The reaction N-H* + SiH2(NHtBu)2 → N-SiH(NHtBu)2* + H2 (first ligand exchange) on (0001)-oriented beta-Si3N4 with surface concentrations of 6.0 NH2/nm2 and 6.0 NH/nm2 (slab area 1.50 nm² per cell) was studied in r2SCAN+rVV10 (remark: charges from the smooth valence density), where its Bader partial charge q of the N reaction center in the transition state equals -1.89 e and its Bader partial charge q of the Si reaction center in the transition state equals 2.98 e.